Simulation summary

When iPrOH adsorbed on bare Si0.5Ge0.5(100), with buckled dimers (p(2×2)) (molecular adsorbate, areal density 0.82 nm⁻²) is calculated with rev-vdW-DF2//r2SCAN+rVV10 (remark: the same calculation in r2SCAN+rVV10 missed its lab check; one random arrangement of the alloy), the binding energy to the surface (negative if bound) is -1.13 eV.
We ran rev-vdW-DF2 on the reaction Si2Cl6* → 2 SiCl3* on Si-terminated CoSi2(111) precovered with 3.4 acac per nm² (1.49 nm² cell, acac: acetylacetonate) (remark: the layer has a lower arrangement that the search missed; counts from the reactant's rearranged layer; the top may be too high, as its layer is in a higher form than the reactant's; the barrier may be too low, as DFT didn't follow the whole path) and found that its Si–Si separation in the transition state of the bond undergoing scission is 4.19 Å, its magnitude of the imaginary vibrational wavenumber at the saddle point, slab kept rigid is 30 cm⁻¹, its Q_ads^TS (Bader, net) is -1.23 e and its ZPVE correction to the forward barrier height is -0.09 eV.
We ran r2SCAN molecular dynamics on a recoiling Sb atom in Sb2Te3 (tetradymite structure, bonded to 6 Te, 140-atom cell at 0 K, at r2SCAN+rVV10's lattice, kicked along [-0.84 1 -0.16 -0.28], 14° from pointing at a bonded neighbour, on a line that passes 0.8 Å from the Te atom 3.1 Å ahead) (remark: not checked against measurements; from the kinematics of one head-on collision with a free atom) and found that its lowest H ion impact energy that can deliver the threshold recoil for any residual damage is 319 eV, its lowest He ion impact energy that can deliver the threshold recoil for any residual damage is 84.4 eV, its lowest B ion impact energy that can deliver the threshold recoil for any residual damage is 34.7 eV, its lowest F ion impact energy that can deliver the threshold recoil for any residual damage is 22.3 eV, its lowest Ar ion impact energy that can deliver the threshold recoil for any residual damage is 14.0 eV and its lowest As ion impact energy that can deliver the threshold recoil for any residual damage is 11.0 eV.
When an O atom (in O3; bonded to O, and to Si of the surface) of reacted O3 (turned into CH3O3 (with CH3 from the slab, on Si)) on a-SiO2 capped with 2.1 trimethylsiloxy and 2.1 OH groups per nm² (coverage = 0.69/nm2) is calculated with r2SCAN ΔSCF on r2SCAN+rVV10 geometries (remark: its lab check passed, but had no case like this; one small patch, and a learned potential made the glass; the surface is metastable, as it has a lower form; other products may be lower), the binding energy Eb of the oxygen 1s level with respect to the vacuum level of the surface without adsorbates (calibrated to one measured line) is 537.51 eV, the ΔEB(O 1s) relative to the substrate line is -0.07 eV, the ΔBE_initial(O 1s) vs. substrate peak is 0.43 eV and the O 1s core-level shift from the substrate line (final-state part only) is -0.50 eV.